Calculated properties

| Compound | Space group | Case | Theory | Remark | Solute–vacancy binding energy (positive = attractive) [eV] |
|---|---|---|---|---|---|
| AlSc | Pm-3m, #221 | yttrium diffusing by the vacancy mechanism, replacing scandium, with a scandium-site vacancy as its partner | DFT-r2SCAN | not checked against measurements | 0.12 |
| pentatitanium trisilicide (Ti$_5$Si$_3$) | P6$_3$/mcm, #193 | iridium diffusing by the vacancy mechanism, replacing titanium, with a titanium-site vacancy as its partner | optB86b-vdW on r2SCAN geometries | not checked against measurements | 0.34 |
| RhAl | Pm-3m | Co migration by the vacancy mechanism, on Al's site, paired with a vacancy of Al | RPBE on r2SCAN geometries | not checked against measurements | -0.15 |
| AlIr | Pm-3m, #221 | molybdenum diffusing by the vacancy mechanism, replacing aluminum, with an aluminum-site vacancy as its partner | optB86b-vdW on r2SCAN geometries | not checked against measurements | 0.08 |
| MoC | P-6m2 | Cr migration by the vacancy mechanism, on Mo's site, paired with a vacancy of Mo | optB86b-vdW on r2SCAN geometries | not checked against measurements | 0.06 |
| niobium nitride (NbN) | P-6m2, #187 | platinum diffusing by the vacancy mechanism, replacing niobium, with a niobium-site vacancy as its partner | DFT-r2SCAN | not checked against measurements | 0.99 |
| RuSi | Pm-3m | Co migration by the vacancy mechanism, on Si's site, paired with a vacancy of Si | PBEsol on r2SCAN geometries | not checked against measurements; a structure wasn't relaxed in its final electronic state; may not be converged with the cell's size | 0.04 |
| rhodium silicide (RhSi) | Pnma, #62 | niobium diffusing by the vacancy mechanism, Rh sublattice, paired with V_Rh, lattice parameters b < a < c | PBEsol on r2SCAN geometries | not checked against measurements; may not be converged with the cell's size | 0.35 |
| Ni2Al3 | P-3m1 | Na migration by the vacancy mechanism, on Al's site, paired with a vacancy of Al | RPBE on r2SCAN geometries | not checked against measurements; the host rearranges differently round the pair and the lone vacancy | 1.33 |
| TaTiN$_2$ | I4$_1$/amd, #141 | palladium diffusing by the vacancy mechanism, ordered alloy, substitutional on the N site, paired with a N vacancy | PBEsol on r2SCAN geometries | not checked against measurements | 0.64 |
| Ta2AlC | P63/mmc | Zn migration by the vacancy mechanism, on Al's site, paired with a vacancy of Al | DFT-r2SCAN | not checked against measurements | -0.07 |
| NbB2 | P6/mmm | Ta migration by the vacancy mechanism, on Nb's site, paired with a vacancy of Nb | RPBE on r2SCAN geometries | not checked against measurements | 0.06 |
| TiRu | Pm-3m, #221 | silicon diffusing by the vacancy mechanism, replacing titanium, with a titanium-site vacancy as its partner | optB86b-vdW on r2SCAN geometries | not checked against measurements | -0.05 |
| tantalum nitride (TaN) | P-6m2, #187 | antimony diffusing by the vacancy mechanism, replacing tantalum, with a tantalum-site vacancy as its partner | DFT-r2SCAN | not checked against measurements | 0.60 |
| nickel monosilicide (NiSi) | Pnma, #62 | calcium diffusing by the vacancy mechanism, Si sublattice, paired with V_Si, lattice parameters b < a < c | optB86b-vdW on r2SCAN geometries | not checked against measurements; the host rearranges differently round the pair and the lone vacancy | 0.61 |
| zirconium nitride (ZrN) | Fm-3m, #225 | germanium diffusing by the vacancy mechanism, replacing nitrogen, with a nitrogen-site vacancy as its partner | optB86b-vdW on r2SCAN geometries | not checked against measurements | 0.15 |
| niobium monocarbide (NbC) | Fm-3m, #225 | silicon diffusing by the vacancy mechanism, replacing carbon, with a carbon-site vacancy as its partner | DFT-r2SCAN | not checked against measurements | 0.00 |
| AlTiN$_2$ | I4$_1$/amd, #141 | iron diffusing by the vacancy mechanism, ordered alloy, substitutional on the N site, paired with a N vacancy | optB86b-vdW on r2SCAN geometries | not checked against measurements | 1.00 |
| diniobium nitride (Nb$_2$N) | P-31m, #162 | calcium diffusing by the vacancy mechanism, replacing niobium, with a niobium-site vacancy as its partner | PBEsol on r2SCAN geometries | not checked against measurements | 0.34 |
| molybdenum disilicide (MoSi$_2$) | I4/mmm, #139 | chromium diffusing by the vacancy mechanism, replacing molybdenum, with a molybdenum-site vacancy as its partner | PBEsol on r2SCAN geometries | not checked against measurements; may not be converged with the cell's size | 0.05 |
| titanium disilicide (TiSi$_2$) | Cmcm, #63 | niobium diffusing by the vacancy mechanism, Ti-site substitution plus Ti vacancy, a < c < b cell convention | DFT-r2SCAN | not checked against measurements | 0.15 |
| trimolybdenum silicide (Mo$_3$Si) | Pm-3n, #223 | potassium diffusing by the vacancy mechanism, replacing molybdenum, with a molybdenum-site vacancy as its partner | PBEsol on r2SCAN geometries | not checked against measurements | 2.13 |
| gold (Au) | Fm-3m, #225 | silicon diffusing by the vacancy mechanism, replacing gold, with a gold-site vacancy as its partner | optB86b-vdW on r2SCAN geometries | not checked against measurements; the host rearranges differently round the pair and the lone vacancy | 0.05 |
| VN | P-6m2 | Ge migration by the vacancy mechanism, on N's site, paired with a vacancy of N | PBEsol on r2SCAN geometries | not checked against measurements; a structure wasn't relaxed in its final electronic state | 0.46 |
| molybdenum phosphide (MoP) | P-6m2, #187 | silver diffusing by the vacancy mechanism, replacing phosphorus, with a phosphorus-site vacancy as its partner | optB86b-vdW on r2SCAN geometries | not checked against measurements | 0.04 |
| AuAl2 | Fm-3m | In migration by the vacancy mechanism, on Al's site, paired with a vacancy of Al | PBEsol on r2SCAN geometries | not checked against measurements | 0.17 |
| platinum dialuminide (PtAl$_2$) | Fm-3m, #225 | sodium diffusing by the vacancy mechanism, replacing aluminum, with an aluminum-site vacancy as its partner | DFT-r2SCAN | not checked against measurements | 0.33 |
| cobalt disilicide (CoSi$_2$) | Fm-3m, #225 | chromium diffusing by the vacancy mechanism, replacing cobalt, with a cobalt-site vacancy as its partner | RPBE on r2SCAN geometries | not checked against measurements | 1.02 |
| vanadium aluminum carbide (V$_2$AlC) | P6$_3$/mmc, #194 | hafnium diffusing by the vacancy mechanism, replacing aluminum, with an aluminum-site vacancy as its partner | RPBE on r2SCAN geometries | not checked against measurements | 0.02 |
| zirconium carbide (ZrC) | Fm-3m, #225 | germanium diffusing by the vacancy mechanism, replacing carbon, with a carbon-site vacancy as its partner | RPBE on r2SCAN geometries | not checked against measurements | 0.12 |
| Nb$_4$N$_3$ | I4/mmm, #139 | zirconium diffusing by the vacancy mechanism, replacing niobium, with a niobium-site vacancy as its partner | optB86b-vdW on r2SCAN geometries | not checked against measurements | 0.05 |
| hafnium nitride (HfN) | Fm-3m, #225 | magnesium diffusing by the vacancy mechanism, replacing hafnium, with a hafnium-site vacancy as its partner | DFT-r2SCAN | not checked against measurements | 0.02 |